Computed values

crystal & symmetry & functional & result \\
\hline
Nb₃Co & Fm3̄m & DFT (PBEsol) & lowest optical phonon at the zone centre (negative if imaginary) 180.7 cm⁻¹ \\
CsLiCuAgBr4 & C2 & DFT (PBEsol) & mean electron mass 0.54 m_e \\